Q: What does r2SCAN with HSE06 band edges give for Re substituting for Ta in B-ditantalum pentoxide (space group C2/c) (in the growth that favours it most, with chemical potentials relative to the elements of -0.71 eV for Re and -5.53 eV for Ta) (remark: not checked against measurements)?
A: The formation energy E_f of the defect with charge +2 for a Fermi level at the top of the valence band is -4.53 eV, the formation energy E_f of the defect with charge +1 for a Fermi level at the top of the valence band is -2.09 eV, the formation energy E_f of the defect with charge 0 for a Fermi level at the top of the valence band is 0.70 eV, the formation energy E_f of the defect with charge -1 for a Fermi level at the top of the valence band is 3.74 eV, the formation energy E_f of the defect with charge -2 for a Fermi level at the top of the valence band is 7.95 eV and the formation energy E_f of the defect with charge -3 for a Fermi level at the top of the valence band is 12.34 eV.